Calculated properties

- oxygen vacancy complexed with nitrogen in the vicinity of the interface of amorphous Al<sub>2</sub>O<sub>3</sub> with bixbyite-type In<sub>2</sub>O<sub>3</sub>(001), 0.1 Å into the amorphous Al2O3 from interface 1: HSE06 (remark: one site in one model; includes a wider rearrangement of the stack; this method missed its lab check) +2/-1 ionization level above the VBM of bixbyite In<sub>2</sub>O<sub>3</sub> 2.31 eV